| Formula | Symmetry | Case | Method | Remark | Result |
|---|---|---|---|---|---|
| Rh | Fm-3m, cubic | 1/2⟨110⟩ dislocation of 60° character, Burgers vector 1/2⟨110⟩, line along ⟨110⟩, glide plane (111), dipole array with cores 24 Å apart | PBEsol | not checked against measurements; includes a splitting whose width the cell sets | core energy (core radius b) 0.237 eV/Å |
| BAs | F-43m, cubic | Frank partial bounding an extrinsic stacking fault, Burgers vector 1/3⟨111⟩, line along ⟨110⟩, fault plane (111), core structure: 5/7 ring, with every atom fourfold, dipole array with cores 17 Å apart | r2SCAN | not checked against measurements; the cell has little or no gap, so it may not be converged | core energy (core radius b, mean of the As and B cores) 1.524 eV/Å; line energy (core, elastic and stacking fault parts, mean of the As and B cores) 1.951 eV/Å |